Relaxed structures from a DFT study of Hf(MeCp)2Me(OMe) adsorbed on Si0.5Ge0.5(100)-(2×1), with one H on each dimer atom

They can include metastable forms and reference structures, such as a clean host or a free molecule. Learned potentials proposed many of the starting structures, and made any amorphous part.

A slab (C14Ge56H68HfOSi56), relaxed in r2SCAN+rVV10 with the first 64 atoms held:
196
Lattice="15.6507 0 0 0 15.6507 0 0 0 35" pbc="T T F"
H 3.106 1.932 5.044
H 12.511 1.949 5.015
H 0.802 1.977 5.049
H 4.72 1.985 5.044
H 7.021 1.953 5.046
H 8.6 1.961 5.017
H 10.97 1.971 5.021
H 14.876 1.952 5.017
H 0.786 5.855 5
H 3.148 5.877 5.029
H 4.722 5.863 5.037
H 7.016 5.871 5.036
H 8.607 5.855 5.006
H 10.966 5.875 5.018
H 12.543 5.861 5.042
H 14.841 5.87 5.036
H 0.775 9.786 5.017
H 3.144 9.796 5.021
H 4.685 9.774 5.015
H 7.051 9.777 5.017
H 8.627 9.803 5.049
H 10.931 9.757 5.044
H 12.545 9.81 5.044
H 14.847 9.778 5.046
H 0.782 13.68 5.006
H 3.14 13.701 5.018
H 4.718 13.687 5.042
H 7.015 13.696 5.036
H 8.612 13.68 5
H 10.973 13.703 5.029
H 12.547 13.688 5.037
H 14.841 13.697 5.036
Si 1.956 1.956 5.959
Si 5.869 1.956 5.959
Ge 9.782 1.956 5.959
Ge 13.694 1.956 5.959
Ge 1.956 5.869 5.959
Si 5.869 5.869 5.959
Ge 9.782 5.869 5.959
Si 13.694 5.869 5.959
Ge 1.956 9.782 5.959
Ge 5.869 9.782 5.959
Si 9.782 9.782 5.959
Si 13.694 9.782 5.959
Ge 1.956 13.694 5.959
Si 5.869 13.694 5.959
Ge 9.782 13.694 5.959
Si 13.694 13.694 5.959
Ge 1.956 0 7.343
Si 5.869 0 7.343
Si 9.782 0 7.343
Si 13.694 0 7.343
Si 1.956 3.913 7.343
Ge 5.869 3.913 7.343
Ge 9.782 3.913 7.343
Ge 13.694 3.913 7.343
Si 1.956 7.825 7.343
Si 5.869 7.825 7.343
Ge 9.782 7.825 7.343
Si 13.694 7.825 7.343
Ge 1.956 11.738 7.343
Ge 5.869 11.738 7.343
Si 9.782 11.738 7.343
Ge 13.694 11.738 7.343
Ge 7.825 0 8.724
Ge 0.024 3.919 8.741
Si 11.741 3.937 8.716
Si 3.892 3.963 8.703
Ge 0 7.822 8.718
Si 3.914 7.769 8.675
Si 11.766 7.793 8.688
Ge 7.85 11.747 8.745
Si 3.916 11.766 8.717
Si 11.717 11.79 8.705
Si 3.941 15.619 8.69
Si 11.739 15.593 8.677
Ge 7.821 3.954 8.788
Ge 7.795 7.794 8.762
Ge 15.646 11.78 8.787
Ge 15.62 15.618 8.759
Ge 11.758 1.933 9.989
Ge 3.937 1.956 9.987
Ge 3.937 9.761 9.986
Ge 11.764 9.78 9.985
Si 7.802 1.958 10.064
Si 15.626 1.952 10.055
Si 3.938 5.876 10.132
Si 7.805 9.781 10.06
Si 15.632 9.78 10.053
Si 11.762 13.701 10.141
Si 7.793 5.883 10.229
Ge 11.76 5.874 10.169
Ge 15.638 5.876 10.22
Ge 3.935 13.701 10.176
Ge 7.813 13.703 10.23
Si 15.619 13.709 10.229
Si 13.707 9.753 11.35
Ge 1.946 1.931 11.36
Si 5.873 1.936 11.362
Ge 9.773 1.95 11.371
Si 13.699 1.965 11.358
Ge 1.948 9.776 11.361
Si 5.875 9.796 11.362
Ge 9.779 9.756 11.365
Ge 2.01 5.874 11.612
Si 5.843 5.9 11.575
Ge 9.762 5.904 11.634
Si 13.688 5.867 11.643
Ge 1.934 13.732 11.639
Ge 9.835 13.701 11.629
Si 13.672 13.726 11.579
Si 5.863 13.697 11.657
Si 13.708 0.123 12.825
Ge 5.839 3.823 12.846
Si 13.677 3.799 12.84
Si 5.882 7.946 12.819
Si 13.701 7.931 12.845
Ge 13.682 11.636 12.833
Si 1.938 0.128 12.915
Si 5.869 0.115 12.861
Ge 1.971 3.798 12.922
Ge 9.808 3.816 12.932
Ge 1.954 7.932 12.946
Si 9.772 7.946 12.912
Ge 1.979 11.635 12.927
Si 5.854 11.625 12.855
Ge 9.807 11.618 12.937
Ge 9.773 0.111 12.967
Ge 3.918 0.737 14.126
Si 7.764 0.729 14.126
Si 15.624 0.7 14.076
Si 3.927 3.178 14.13
Si 11.796 3.211 14.116
Ge 15.597 3.153 14.126
Si 7.802 8.509 14.066
Ge 11.756 8.54 14.126
Si 15.598 8.525 14.116
Ge 3.981 8.585 14.145
Si 3.962 11.027 14.114
Ge 7.779 10.96 14.129
Si 11.779 10.982 14.116
Ge 11.809 0.767 14.153
Ge 7.798 3.173 14.155
Ge 15.628 10.974 14.158
H 7.703 0.233 15.529
H 15.578 0.164 15.469
H 3.966 3.702 15.527
H 11.84 3.756 15.505
H 7.748 7.963 15.455
H 15.551 7.99 15.508
H 11.871 11.509 15.507
H 3.972 11.552 15.508
H 8.956 13.718 15.488
H 3.938 0.203 15.564
H 11.887 0.227 15.59
H 7.75 3.707 15.597
H 15.558 3.679 15.57
H 4.045 8.042 15.582
H 11.793 7.99 15.559
H 7.752 11.46 15.581
H 15.572 11.511 15.598
H 6.276 13.24 15.888
H 10.368 13.048 16.329
H 4.684 13.761 16.443
C 9.488 13.695 16.45
H 9.992 10.681 16.643
C 5.726 13.63 16.748
H 9.84 14.713 16.655
H 5.843 10.676 17.023
H 6.133 14.613 16.985
O 8.654 13.258 17.466
H 8.069 9.091 17.618
C 9.793 10.5 17.69
C 5.867 11.298 17.906
H 12.292 11.809 17.859
C 5.816 12.717 17.923
C 8.765 9.675 18.202
H 11.305 13.079 18.578
C 11.638 12.045 18.699
C 10.491 11.086 18.773
Hf 8.095 11.984 18.817
C 5.878 10.835 19.249
C 5.869 13.117 19.273
C 8.83 9.736 19.616
H 5.894 9.802 19.559
H 12.232 12 19.612
H 5.889 14.139 19.621
C 9.886 10.607 19.96
C 5.9 11.957 20.093
H 8.196 9.204 20.309
C 8.701 13.231 20.597
H 9.776 13.434 20.587
H 8.188 14.197 20.564
H 10.188 10.874 20.962
H 5.946 11.948 21.171
H 8.47 12.78 21.567

A slab (C14Ge56H68HfOSi56), relaxed in r2SCAN+rVV10 with the first 64 atoms held:
196
Lattice="15.6507 0 0 0 15.6507 0 0 0 35" pbc="T T F"
H 3.106 1.932 5.044
H 12.511 1.949 5.015
H 0.802 1.977 5.049
H 4.72 1.985 5.044
H 7.021 1.953 5.046
H 8.6 1.961 5.017
H 10.97 1.971 5.021
H 14.876 1.952 5.017
H 0.786 5.855 5
H 3.148 5.877 5.029
H 4.722 5.863 5.037
H 7.016 5.871 5.036
H 8.607 5.855 5.006
H 10.966 5.875 5.018
H 12.543 5.861 5.042
H 14.841 5.87 5.036
H 0.775 9.786 5.017
H 3.144 9.796 5.021
H 4.685 9.774 5.015
H 7.051 9.777 5.017
H 8.627 9.803 5.049
H 10.931 9.757 5.044
H 12.545 9.81 5.044
H 14.847 9.778 5.046
H 0.782 13.68 5.006
H 3.14 13.701 5.018
H 4.718 13.687 5.042
H 7.015 13.696 5.036
H 8.612 13.68 5
H 10.973 13.703 5.029
H 12.547 13.688 5.037
H 14.841 13.697 5.036
Si 1.956 1.956 5.959
Si 5.869 1.956 5.959
Ge 9.782 1.956 5.959
Ge 13.694 1.956 5.959
Ge 1.956 5.869 5.959
Si 5.869 5.869 5.959
Ge 9.782 5.869 5.959
Si 13.694 5.869 5.959
Ge 1.956 9.782 5.959
Ge 5.869 9.782 5.959
Si 9.782 9.782 5.959
Si 13.694 9.782 5.959
Ge 1.956 13.694 5.959
Si 5.869 13.694 5.959
Ge 9.782 13.694 5.959
Si 13.694 13.694 5.959
Ge 1.956 0 7.343
Si 5.869 0 7.343
Si 9.782 0 7.343
Si 13.694 0 7.343
Si 1.956 3.913 7.343
Ge 5.869 3.913 7.343
Ge 9.782 3.913 7.343
Ge 13.694 3.913 7.343
Si 1.956 7.825 7.343
Si 5.869 7.825 7.343
Ge 9.782 7.825 7.343
Si 13.694 7.825 7.343
Ge 1.956 11.738 7.343
Ge 5.869 11.738 7.343
Si 9.782 11.738 7.343
Ge 13.694 11.738 7.343
Ge 7.826 0.002 8.725
Ge 0.024 3.919 8.741
Si 11.741 3.938 8.716
Si 3.892 3.963 8.704
Ge 0 7.826 8.72
Si 3.914 7.767 8.675
Si 11.765 7.793 8.69
Ge 7.85 11.744 8.744
Si 3.915 11.763 8.715
Si 11.717 11.788 8.704
Si 3.94 15.618 8.688
Si 11.738 15.593 8.676
Ge 7.821 3.954 8.789
Ge 7.795 7.791 8.762
Ge 15.645 11.778 8.788
Ge 15.62 15.611 8.757
Ge 11.758 1.934 9.988
Si 15.631 1.946 10.047
Ge 3.939 1.954 9.986
Ge 3.934 9.759 9.986
Ge 11.764 9.78 9.988
Si 7.805 1.961 10.067
Si 3.941 5.874 10.137
Si 7.803 9.777 10.059
Si 15.627 9.783 10.062
Si 11.766 13.699 10.137
Si 7.793 5.88 10.235
Ge 11.756 5.873 10.173
Ge 15.64 5.878 10.219
Ge 3.931 13.699 10.171
Ge 7.814 13.702 10.225
Si 15.617 13.703 10.232
Si 13.705 1.957 11.347
Ge 1.947 1.924 11.355
Si 5.874 1.935 11.363
Ge 9.775 1.959 11.376
Ge 1.948 9.776 11.365
Si 5.873 9.789 11.359
Ge 9.775 9.754 11.364
Si 13.7 9.757 11.363
Ge 2.011 5.873 11.613
Si 5.845 5.896 11.586
Ge 9.758 5.902 11.645
Si 13.689 5.871 11.639
Ge 1.933 13.727 11.639
Si 5.86 13.693 11.645
Ge 9.839 13.698 11.619
Si 13.67 13.719 11.585
Si 13.712 0.12 12.823
Si 13.689 3.794 12.816
Si 5.881 7.946 12.827
Si 5.85 11.624 12.841
Si 1.94 0.123 12.912
Si 5.869 0.107 12.85
Ge 1.973 3.791 12.914
Ge 5.84 3.813 12.86
Ge 1.954 7.931 12.948
Si 9.768 7.949 12.917
Si 13.696 7.93 12.853
Ge 1.98 11.634 12.936
Ge 9.805 11.619 12.929
Ge 13.668 11.635 12.859
Ge 9.784 0.108 12.952
Ge 9.812 3.816 12.956
Ge 3.921 0.72 14.126
Si 7.772 0.692 14.117
Si 15.627 0.699 14.073
Ge 11.813 0.769 14.148
Si 3.919 3.164 14.132
Si 11.824 3.213 14.104
Ge 15.598 3.152 14.118
Si 7.8 8.531 14.066
Ge 11.749 8.538 14.135
Si 15.597 8.522 14.119
Si 3.97 11.031 14.117
Ge 7.773 10.982 14.124
Si 11.755 10.983 14.144
Ge 7.797 3.14 14.168
Ge 3.978 8.588 14.15
Ge 15.627 10.971 14.165
H 7.722 0.158 15.511
H 15.58 0.165 15.466
H 3.927 3.696 15.523
H 11.931 3.765 15.482
H 7.75 8.006 15.459
H 15.553 7.986 15.511
H 11.794 11.51 15.539
H 4.014 11.573 15.506
H 3.954 0.153 15.553
H 11.873 0.229 15.587
H 7.723 3.647 15.618
H 15.553 3.683 15.559
H 4.03 8.046 15.587
H 11.782 7.968 15.562
H 7.733 11.498 15.572
H 15.581 11.502 15.608
H 6.429 5.838 15.902
H 8.876 5.738 16.099
H 5.941 2.353 16.718
H 10.039 3.422 16.807
H 4.893 5.613 16.761
C 5.928 5.958 16.876
C 9.401 5.547 17.025
H 5.9 7.032 17.105
C 9.995 4.319 17.404
H 9.596 8.49 17.375
H 8.387 1.616 17.71
C 5.529 2.335 17.73
H 4.974 1.399 17.843
H 4.821 3.16 17.819
O 6.578 5.25 17.874
H 8.004 7.958 17.904
C 9.551 6.468 18.085
C 9.072 7.883 18.119
C 7.959 2.052 18.603
C 10.545 4.487 18.699
C 6.605 2.44 18.756
Hf 8.049 4.544 18.909
C 10.258 5.803 19.118
H 9.248 8.328 19.098
H 11.09 3.747 19.262
C 8.626 2.256 19.841
H 9.659 2.027 20.05
C 6.46 2.946 20.064
H 10.52 6.241 20.07
H 5.556 3.372 20.474
H 7.787 6.899 20.457
C 7.704 2.824 20.738
C 7.729 5.839 20.726
H 6.728 5.661 21.131
H 8.44 5.677 21.542
H 7.905 3.126 21.753
